DFT results

| formula | space group | system | theory | remark | highest phonon wavenumber at q = 0 (without LO–TO splitting) [cm⁻¹] |
|---|---|---|---|---|---|
| In2PAs | P3m1 | +3% biaxial strain in the (0001) plane | GFN1-xTB (tight binding) | without LO-TO splitting | 338 |
| ordered Mo₀.₅W₀.₅S₂ | P6̄m2, No. 187 | -0.5% biaxial strain in the (0001) plane | PET-OMat-S+D3(BJ) (machine-learned potential) | without LO-TO splitting | 462 |